Q: What does r²SCAN+rVV10 give for one Ar atom in Si27C18O45H54 supercell representing low-k OSG (SiCOH) with 2 terminal methyls per 3 Si (at the bottleneck of one simulation cell, centered 1.8 Å from the nearest atom of the unperturbed glass, shortest guest–host contact Ar···H 2.74 Å) (remark: not checked against measurements; the glass is a bond-switching model)?
A: The permeation barrier (highest point on the lowest-barrier path through the glass, relative to the free gas) is 0.09 eV, the diffusion energy barrier ΔE_diff (top of the easiest pathway through the glass, with the lowest-energy site as zero) is 0.33 eV and the change in the permeation barrier due to zero-point motion is 0.01 eV.

Q: What does r²SCAN+rVV10 give for one CO2 molecule in non-crystalline SiO2 of normal mass density from a bond-switching simulation (at the migration bottleneck of one glass model, inside a ring with 7 Si and 7 O members, centred 2.04 Å from the nearest atom before gas insertion, tightest contact 2.38 Å from guest C to host O) (remark: not checked against measurements; the glass is a bond-switching model)?
A: The permeation barrier (highest point on the lowest-barrier path through the glass, relative to the free gas) is 0.89 eV, the diffusion energy barrier ΔE_diff (top of the easiest pathway through the glass, with the lowest-energy site as zero) is 1.33 eV and the change in the permeation barrier due to zero-point motion is 0.05 eV.